Simulation summary

tetragonal Ag1 Al2 Cu1(110) surface in P4mm, no. 99 (4.0 Å thick film) was studied in PBE (remark: doubtful: it includes the strain energy of another functional's geometry), where its E_surf equals 1.0 J/m^2.
The (001) surface of NaBiSe2 in Fd-3m (9.1 Å film) was studied in LDA, where its ionization potential (IP) equals 5.1 eV.
Pd-site Cd (CdPd) (next to 3 Au, 2 In, 3 Pd and 3 Sn) in trigonal Au1 In1 Pd2 Sn1 in P3m1, no. 156 (1 out of 12) was studied in LDA, where its near-Fermi-level density of states (DOS, window half-width ≈ 0.4 eV) equals 0.381 states/eV per atom.
Within mBJ, N-site C (CN) in γ-silicon nitride (x_C = 3.12%) is found to have a M_tot per cell of 1 Bohr magnetons and a largest local magnetic moment (spin contribution) of 0.336 Bohr magnetons.
Within PBEsol, tetragonal Co2 Ge2 Nd1 in I4/mmm, no. 139 (remark: not the ground state) is found to have a total magnetic moment per atom of 0.7 Bohr magnetons per atom.
trigonal Mg1 O2 Zn1 in P3m1, no. 156 was studied in SevenNet-l3i5 (machine-learned potential), where its elastic constant C44 equals 42.38 GPa, its Poisson's ratio ν_H in the Hill approximation equals 0.341, its polycrystalline longitudinal sound velocity equals 6.573 km/s, its shear sound speed (polycrystalline) equals 3.230 km/s and its Debye temperature (elastic) equals 467.4 K.
Within r2SCAN, a neutral O interstitial defect (Oᵢ) in trigonal Ge2 In1 Sb1 Te5 in P3m1, no. 156 (36-atom supercell) is found to have a near-Fermi-level density of states (DOS, window half-width ≈ 0.4 eV) of 0.297 states/eV per atom.
orthorhombic tantalum pentoxide(010) surface in Cmmm, no. 65 (6.5 Å thick film) was studied in r2SCAN (remark: doubtful: it includes the strain energy of another functional's geometry), where its E_surf equals 0.8 J/m^2.